Computed values

At the rev-vdW-DF2 level, tin monoxide (SnO) (No. 31) (shear strain of +2.25% between the [100] and [001] directions) shows a direction-averaged hole mass m_h (harmonic mean) of 0.885 m_e, a ΔE vs. the undeformed cell of 0.759 meV per atom and a τ_shear of 0.526 GPa.
At the r²SCAN+D3(BJ) level, sulfur (S) (No. 15) shows a direction-averaged hole mass m_h (harmonic mean) of 1.871 m_e.